DFT results

Within r2SCAN ΔSCF on r2SCAN+rVV10 geometries, a C atom (in C9H17HfN2O3; bonded to H and 2 C; C-C 1.34 to 1.48 Å) of the adsorbed product of the step O-Hf(C5H5)(NMe2)2* + O3 → O-Hf(NMe2)2(C5H5O3)* (earlier: HfCp(NMe2)3 binds at O-H and loses NMe2 as HNMe2) on α-cristobalite SiO2(101) with 4.9 single silanols per nm² (coverage 0.61 per nm²) (remark: not checked against measurements; the product may have lower forms) is found to have a C 1s BE shift from gas-phase CpHf(NMe2)3 (reference atom: C bonded to H, 2 C and Hf) of 0.13 eV, an initial-state part of the C 1s shift (relative to C bonded to H, 2 C and Hf in gaseous HfCp(NMe2)3) of 0.51 eV and a final-state (screening) part of the C 1s shift (relative to C bonded to H, 2 C and Hf in gaseous HfCp(NMe2)3) of -0.38 eV.